At the r²SCAN level, P on Si's site near the interface of nitrided SiO2 on the polar faces of 4H-SiC (3.3 Å deep on the 4H-SiC side of interface 1, nitrided SiO2/Si-face 4H-SiC(0001)) (remark: one site in one model; shallow levels aren't counted) shows a stable charge state at the VBM of 4H-SiC of 1 e and a q(EF = EC), 4H-SiC of -1 e.